Simulation summary

formula & symmetry & method & bulk modulus [GPa] \\
\hline
rhombohedral AgCu$_{3}$MgSc & #160 & PET-OMat-S (machine-learned potential) & 91 \\
hexagonal Ga$_{2}$Ni$_{4}$ScY & #187 & SevenNet-l3i5 (machine-learned potential) & 119 \\
triclinic CH$_{2}$P$_{4}$ & #1 & rVV10 & 10 \\
orthorhombic AlCa$_{4}$Ga$_{3}$O$_{10}$ & #42 & DFT (PBEsol) & 131 \\